Simulation summary

## amorphous B2O3-Al2O3-Na2O (molar ratio 56:23:21)
r2SCAN meta-GGA results
remark: a learned potential made the glass
static dielectric constant: 5.224

## amorphous SiO2-B2O3-ZrO2 (molar ratio 67.1:22:11)
r²SCAN+rVV10 results
remark: a learned potential made the glass; this method failed its lab check; its conductivities tend to be low
AF thermal conductivity at 600 K: 0.819 W/(m·K)